Calculated properties

Compound	Space group	Case	Functional	Remark	Electron affinity (EA) [eV]
HfPtS$_{4}$	P2/m, #10	2D slab, N = 2 layers	HSE06	doubtful: the cells may differ in a second way, such as a distortion that only some of them made, so their differences needn't come from the stated change	4.91
Cs$_{2}$TlFeF$_{6}$	Fm$\bar{3}$m, #225	(110) surface, 9.9-Å-thick slab	PBE	-	4.52